Computed values

[LDA+U] Ba1 Cu1 O2 Se1 Sr1 in I4/mmm (remark: doubtful: it includes the strain energy of another functional's geometry): alloy formation enthalpy from the P4/mmm parent compounds Ba₂CuO₂Se and Sr₂CuO₂Se = 16.01 meV/atom
[LDA] BaSr3Cu2O4Se2 in I4mm (remark: doubtful: it includes the strain energy of another functional's geometry): alloy formation enthalpy from the P4/mmm parent compounds Ba₂CuO₂Se and Sr₂CuO₂Se = 5.526 meV/atom